Computed values

Ni2SiO4 (Fd-3m) was studied in AM05+SOC, where its magnetization M equals 0.57 Bohr magnetons per atom.
Within PET-OMat-S (machine-learned potential), La2VNiO6 (R-3) (remark: not the ground state; without LO-TO splitting) is found to have a highest Γ-point phonon frequency of 660 cm-1.
Within GGA-PBEsol, CsHgBrICl (P21/m) is found to have a conduction-band effective mass of 0.58 m_0.
Within MACE-MPA-0 (machine-learned potential), Ni2In3 (P-3m1) (uniaxial strain ε = -1.6% along [11-20]) is found to have a wavenumber of the lowest-lying optical phonon at the Brillouin zone centre (negative if imaginary) of 95.64 cm-1.
SrPtP (P-6m2) was studied in LAK, where its average volume per atom equals 22.5 Å3/atom.
Within r²SCAN, TiTaNbC3 (P4mm) (lattice fixed to that of VTaNbC3) is found to have a ⟨dNN⟩ of 2.151 angstrom and an average Ti-site bond length (6 nearest neighbors) of 2.177 angstrom.
HfTiMnCo (P4mm) was studied in r2SCAN+rVV10, where its average volume per atom equals 14.0 Å3/atom.
Ba2TaNbO6 (Fm-3m) was studied in HSE, where its mean density of states in a window of roughly ±0.4 eV centred on EF equals 0.218 states/eV per atom.
Within AM05, PtIrNi2Al4 (Pmm2) is found to have a formation energy from the elements of -0.80 eV atom⁻¹.
Ca2Cd3Se4Te (Cm) was studied in optB88-vdW, where its average volume per atom equals 26.2 Å3/atom.
Within PET-OMat-S (machine-learned potential), TlSbF6 (R-3m) is found to have an average volume per atom of 18.3 Å3/atom.
Within GGA-PBEsol, Y2SbO2 (I4/mmm) is found to have a mean density of states in a window of roughly ±0.2 eV centred on EF of 0.130 states/eV per atom, a ħω_p (directional average) of 4.681 eV, an in-plane Drude plasma frequency of 5.728 eV, an unscreened plasma frequency along c of 0.359 eV, a mean ρ0 × λ over crystal directions of 24.81 10⁻¹⁶ Ω m² and a basal-plane ρλ of 16.58 10⁻¹⁶ Ω m².